Q: What does BEEF-vdW give for LiGaSn in Fmmm (remark: doubtful: it relaxed to a cell whose proportions differ from the given one's by over 8%)?
A: The mean density of states in a window of roughly ±0.2 eV centred on EF is 0.369 states/eV per atom.

Q: What does revTPSS give for Ni2Y2Te in P-6m2 (biaxial ε∥ = +2%, (0001) plane)?
A: The mean density of states in a window of roughly ±0.2 eV centred on EF is 1.164 states/eV per atom.

Q: What does AM05 give for VTa3 in Cmcm?
A: The mean density of states in a window of roughly ±0.2 eV centred on EF is 1.436 states/eV per atom.

Task: estimate the AM05 result for LaBaO in P4/nmm.
Answer: mean density of states in a window of roughly ±0.2 eV centred on EF 1.472 states/eV per atom